formula  functional  smallest bond length between C of the adsorbate and Rh of the surface [angstrom]  smallest bond length between O of the adsorbate and Rh of the surface [angstrom]  length of the longest C-C bond within the adsorbed species [angstrom]  C–O bond length in the adsorbate [angstrom]
CHCCHCH(O)CC adsorbed on the Rh(100) surface  rev-vdW-DF2  2.00  2.09  1.52  1.46